Computed values

According to LAK on r2SCAN geometries, an O atom (bonded to 1 In, 1 Ga and 2 Zn at 1.94 to 2.17 Å) in amorphous InGaZnO4 of low density (5.24 g/cm³) (defect-free, quenched sample 2) (remark: such values missed their lab check; a learned potential made the glass) has a quadrupole coupling C_Q of ¹⁷O of 1.55 MHz.